Computed values

| Formula | Symmetry | System | Functional | Remark | Result |
|---|---|---|---|---|---|
| BaSb$_2$Te$_4$ | I$\bar{4}$2d | - | HSEsol | the crystal is unstable | energy released on O$_2$ uptake 6.81 eV per molecule |
| Cu$_3$NbTe$_4$ | P3m1 | - | r2SCAN+rVV10 | the crystal is unstable | energy released on O$_2$ uptake 7.99 eV per molecule |
| CdTeS$_3$ | P2$_1$/c | - | r2SCAN | the crystal is unstable | energy released on O$_2$ uptake 3.94 eV per molecule |
| ScVGe | I4/mmm | species: O2 | r2SCAN | - | energy released on O$_2$ uptake 11.48 eV per molecule; first-step O$_2$ uptake by mass 1.8 % |
| cubic BaNbO$_3$ | - | - | r2SCAN | - | energy released on O$_2$ uptake 7.95 eV per molecule; first-step O$_2$ uptake by mass 1.4 % |
| defect chalcopyrite cadmium gallium selenide | - | - | r2SCAN+rVV10 | - | energy released on O$_2$ uptake 4.70 eV per molecule; first-step O$_2$ uptake by mass 8.5 % |
| chalcopyrite copper gallium diselenide | - | - | r2SCAN+rVV10 | - | energy released on O$_2$ uptake 4.76 eV per molecule; first-step O$_2$ uptake by mass 4.1 % |
| BaZnSb$_2$Te$_5$ | Cmcm | - | HSEsol | the crystal is unstable | energy released on O$_2$ uptake 9.08 eV per molecule |
| Tc$_2$As$_3$ | P$\bar{1}$ | - | HSE06 | - | energy released on O$_2$ uptake 3.89 eV per molecule; first-step O$_2$ uptake by mass 32.3 % |
| Li$_2$MgAs$_2$ | Cmc2$_1$ | - | r2SCAN+rVV10 | the crystal is unstable | energy released on O$_2$ uptake 10.25 eV per molecule |
| marcasite-type osmium diphosphide | - | - | r2SCAN+rVV10 | - | energy released on O$_2$ uptake 5.33 eV per molecule; first-step O$_2$ uptake by mass 31.7 % |
| copper(I) selenide | P42$_1$2 | - | r2SCAN+rVV10 | the crystal is unstable | energy released on O$_2$ uptake 3.92 eV per molecule |